r2SCAN predicts that Zr4Co (I4/m) has a formation energy of -0.1 eV/atom.
r2SCAN predicts that tetragonal K4Ge9O20 (No. 88) has an electron effective mass of 0.43 m_e.
HSE06 predicts that Rb3GeSe3 (C2/m) has a calculated band gap of 2.7 eV.
r²SCAN shifted to the HSE06 gap gives triclinic K2CrMoN4 (No. 1) a refractive index at 589 nm (at 25° from c) of 4.54, a refractive index at 589 nm (at 40° from b) of 4.84 and a refractive index at 589 nm (at 17° from a) of 4.96.
r2SCAN gives Mg3Co2Al7 (C2/c) a mean Bader basin volume (Mg) of 6.6 Å³, a mean Bader basin volume (Co) of 33.3 Å³ and a mean Bader basin volume (Al) of 16.4 Å³.
HSE06 gives monoclinic HgGaPaO5 (No. 15) a calculated band gap of 3.7 eV.
HSE06 predicts that BiAsO3 (P21/m) has a calculated band gap of 2.6 eV.
r2SCAN predicts that rhombohedral Sc4Ni2RuIn (No. 166) has a reflectance (450 nm) of 44 %, a reflectance (550 nm) of 44 %, a reflectance (633 nm) of 38 % and a reflectance (650 nm) of 38 %.
r2SCAN gives monoclinic Sc6PtP2Se3 (No. 12) a colour CIELAB (L*) of 59, a colour CIELAB (a*) of 4, a colour CIELAB (b*) of -9 and a colour CIELAB (C*) of 10.
HSE06 gives monoclinic RbK3Cd2Pb2 (No. 6) a calculated least direct gap of 0.52 eV, a calculated band gap with spin-orbit coupling of 0.36 eV and a calculated least direct gap with spin-orbit coupling of 0.64 eV.
r²SCAN+rVV10 gives 2H-NbS2 (P63/mmc) a hole mass (in the ab plane) of 2.8 m_e and a hole mass (along c) of 2.7 m_e.
r2SCAN predicts that tetragonal Sc3TiGa12 (No. 123) has a mean Bader basin volume (Sc) of 11.1 Å³, a mean Bader basin volume (Ti) of 11.4 Å³ and a mean Bader basin volume (Ga) of 18.3 Å³.
r²SCAN+rVV10 predicts that rhombohedral La2Ga2Se (No. 166) has an interband ε2 (0.5 eV) of 17, an interband ε2 (0.75 eV) of 18, an interband ε2 (1 eV) of 13, an interband ε2 (1.25 eV) of 13, an interband ε2 (1.5 eV) of 17 and an interband ε2 (2 eV) of 18.
r²SCAN with spin–orbit coupling gives orthorhombic ScGaTe3 (No. 62) a valence spin splitting of 0.00 meV, a valence spin splitting coefficient α of 0.00 eV Å, a conduction spin splitting of 0.00 meV and a conduction spin splitting coefficient α of 0.00 eV Å.
r2SCAN gives Sc2Ni3Pt3 (Pmmm) a bulk modulus of 188 GPa.
r2SCAN predicts that Y2Zn2Al3 (Cmcm) has a permittivity at 633 nm (ε1) of 1.4 and a permittivity at 633 nm (ε2) of 31.